Q: What does DFT-r2SCAN give for SiGe (P6₃/mmc)?
A: The volume per atom is 17.9 Å^3/atom.

Q: What does HSE06@PBE give for LaYO₃ (P3̄m1)?
A: The computed band gap is 5.73 eV.

Q: What does EAM (force field) give for MoAl₂ (P4/mmm) ((001)-plane biaxial strain: +1.5%, cell clamped out of plane)?
A: The strain energy is 4.366 meV atom⁻¹ and the mean biaxial stress (tension positive) is 2.062 GPa.

Q: What does DFT-PBEsol give for Zn₃CdSnSiO₈ (R3m)?
A: The electron effective mass is 0.23 mₑ.